formula & method & remark & thermochemical threshold energy at 0 K [eV] \\
\hline
gas-phase dissociative ionization e⁻ + SiMeEt → SiMe + C2H5⁺ + 2 e⁻ & ωB97M-V//ωB97X-D3(BJ) & not checked against measurements & 11.04 \\
gas-phase dissociative ionization e⁻ + BHEt2 → BEt2 + H⁺ + 2 e⁻ & CCSD(T)//ωB97X-D3(BJ) & not checked against measurements & 18.01 \\
the gas-phase dissociative ionization e⁻ + RuH(PF3)2 → RuH(PF3)⁺ + PF3 + 2 e⁻ & B2GP-PLYP-D3(BJ)//ωB97X-D3(BJ) & not checked against measurements & 9.73 \\
reaction AlO$_2$(g) + e⁻ → AlO(g) + O⁻(g) & ωB97M-V//ωB97X-D3(BJ) & not checked against measurements & 2.34 \\
the gas-phase dissociative ionization e⁻ + InClI → InI⁺ + Cl + 2 e⁻ & B2GP-PLYP-D3(BJ)//ωB97X-D3(BJ) & not checked against measurements & 10.67 \\
dissociative electron ionisation of an isolated GaF$_2$Br molecule into GaF$_2$⁺, atomic bromine and 2 outgoing electrons & ωB97M-V//ωB97X-D3(BJ) & not checked against measurements & 12.72 \\
the gas-phase dissociative electron attachment e⁻ + TaHCl2 → TaCl2⁻ + H & r2SCAN-D4//ωB97X-D3(BJ) & not checked against measurements; a ground state's spin is unsure & 1.85 \\
gas-phase dissociative electron attachment e⁻ + MgH(tBu) → Mg(tBu) + H⁻ & r2SCAN-D4//ωB97X-D3(BJ) & not checked against measurements & 2.03 \\
gas-phase negative ion formation via e⁻ + RuHF2 → RuF2 + H⁻ & CCSD(T)//ωB97X-D3(BJ) & not checked against measurements & 1.59 \\
the gas-phase dissociative ionization e⁻ + PH2Me → PH2⁺ + CH3 + 2 e⁻ & B2GP-PLYP-D3(BJ)//ωB97X-D3(BJ) & not checked against measurements & 12.71 \\
the gas-phase dissociative ionization e⁻ + RuMeCl → RuCl⁺ + CH3 + 2 e⁻ & r2SCAN-D4//ωB97X-D3(BJ) & not checked against measurements; a ground state's spin is unsure & 10.34 \\
the gas-phase ion-pair formation e⁻ + SiF(OEt) → SiF⁻ + OEt⁺ (rearranged) + e⁻ & CCSD(T)//ωB97X-D3(BJ) & not checked against measurements & 10.50 \\
gas-phase dissociative ionization e⁻ + AlBr3(OMe2) → AlBr3 + Me2O⁺ + 2 e⁻ & B2GP-PLYP-D3(BJ)//ωB97X-D3(BJ) & not checked against measurements & 11.20 \\
gas-phase dissociative electron attachment e⁻ + TaCl4(NMe2) → TaCl3(NMe2)⁻ + Cl & PBE0-D3(BJ)//ωB97X-D3(BJ) & not checked against measurements; a ground state's spin is unsure & 2.78 \\
gas-phase dissociative electron attachment e⁻ + TiCpH2 → TiH2⁻ + Cp & CCSD(T)//ωB97X-D3(BJ) & not checked against measurements; a ground state's spin is unsure & 3.84 \\
dissociative electron ionisation of an isolated OsO$_4$ molecule into OsO$_3$⁺, atomic oxygen and 2 outgoing electrons & ωB97M-V//ωB97X-D3(BJ) & not checked against measurements & 15.43 \\